DFT results

r²SCAN+rVV10 predicts that H-terminated Si(100)-(2×1), one H per dimer atom, with 0.8 HCl per nm² adsorbed (cell area 1.18 nm²) (remark: a rebuilt layer, which a real surface needn't reach; from a provisional projection) has an avg. ICOHP (Si–Si back bonds, intact), before modification, surface Si binding 1 added Cl of -5.35 eV and a mean ICOHP of the intact Si–Si back bonds after modification, for surface Si bonded to 1 added Cl of -5.32 eV.